DFT results

Within r²SCAN, a neutral Cr vacancy defect (Vac_Cr) in Nb2Cr (space group I4/mmm) (27-atom host supercell) is found to have an average outward displacement of the defect's nearest neighbors of -0.059 Å and a largest atomic shift in the host crystal of 0.060 Å.
Ta on the vanadium site (Ta_V) in MoVSe2Te2 (space group P3m1) (1/4 substitution) was studied in HSE06, where its DOS within ~0.4 eV of EF equals 0.071 states/eV per atom, its spin polarization P close to the Fermi level equals 23.62 %, its total spin moment per cell equals 4 μB and its largest atomic spin magnetic moment equals 1.501 μB.